Computed values

With RPBE//rev-vdW-DF2, we obtain for the reaction SiFI* → SiI* + F* on Si-terminated tetragonal WSi2(112) a forward barrier E_a,fwd, referenced to the adsorbed reactant of 0.76 eV.
Calculations on the dissociation AlH2(Me-amd)* → AlH2* + Me-amd* on the Rh(111) surface (Me-amd: N,N'-dimethylacetamidinate) with optB88-vdW//rev-vdW-DF2 (remark: the same calculation in rev-vdW-DF2 missed its lab check; a bond is so stretched that an adsorbate may be little more than its pieces) yield a forward barrier E_a,fwd, referenced to the adsorbed reactant of 0.66 eV.
With r2SCAN+rVV10//rev-vdW-DF2, we obtain for the formation of Rh(CO)2* and CH3NC(CH3)NCH2* from Rh(CH3NC(CH3)NCH2)(CO)2* on RhAl(110) terminated by both Al and Rh atoms (remark: the same calculation in rev-vdW-DF2 missed its lab check) a forward barrier E_a,fwd, referenced to the adsorbed reactant of 0.22 eV.
With RPBE//rev-vdW-DF2, we obtain for SiClF* ⟶ SiF* + Cl* at the Si-terminated (011) facet of RhSi (MnP structure type, lattice constants b < a < c) a forward barrier E_a,fwd, referenced to the adsorbed reactant of 0.33 eV.
Calculations on the reaction CHCHCCHCHC* → CCHCHCCHC* + H* on Ru(10-11) with RPBE//rev-vdW-DF2 yield a forward barrier E_a,fwd, referenced to the adsorbed reactant of 0.48 eV.
With r2SCAN+rVV10//rev-vdW-DF2, we obtain for the reaction AlBr3* → AlBr2* + Br* on Al-terminated Al3Ta(110) (remark: the same calculation in rev-vdW-DF2 missed its lab check) a forward barrier E_a,fwd, referenced to the adsorbed reactant of 0.46 eV and an energy of the activated complex relative to the reactant in the gas phase of -2.08 eV.
With r2SCAN+rVV10//rev-vdW-DF2, we obtain for the fragmentation of surface-bound [Al(CH3CH(CH2)CH3)2(acac)] into Al(CH3CH(CH2)CH3)2 and acac adsorbates on the aluminum/cobalt-terminated (110) facet of CoAl (acac: acetylacetonate) (remark: the same calculation in rev-vdW-DF2 missed its lab check; the program warned about an electronic state; DFT didn't follow the whole path; the slab's lower magnetic state isn't used) a forward barrier E_a,fwd, referenced to the adsorbed reactant of 1.05 eV and an energy of the activated complex relative to the reactant in the gas phase of -1.31 eV.
Calculations on the reaction Ta(CH3)3* → Ta(CH3)2* + CH3* on N-terminated ε-TaN(10-11) with RPBE//rev-vdW-DF2 yield a forward barrier E_a,fwd, referenced to the adsorbed reactant of 0.24 eV.